crystal	symmetry	functional	electron momentum scattering time [fs]	electron mobility along the highest-mobility axis (full matrix elements) [cm²/(V s)]	n-type Seebeck coefficient magnitude predicted by that model for 10¹⁸ carriers/cm³ [μV/K]	m*_DOS (electrons, HSE06 bands) [m0]	weighted electron mobility μ(m*_DOS/me)^(3/2) [cm²/(V s)]
ScAl3N4	Cm	PBEsol, with HSE06's band energies	110	780	310	0.32	110